We ran PBEsol+DMFT on a neutral O-site vacancy (V_O) (next to 1 Fe) in Ba3FeBi2O9 (P-3m1) (30-atom supercell) and found that its largest lasting magnetic moment of any d shell in the paramagnetic regime is 4.283 μB and its largest unscreened (instantaneous) d-shell local moment is 4.373 μB.
When a (110) slab of Ta5Fe (P4/mmm) (film 4.5 angstroms in thickness) is calculated with HISS, the spin polarisation of the electronic states near the Fermi level is -15.90 % and the max. atomic spin moment ms is 2.641 μB.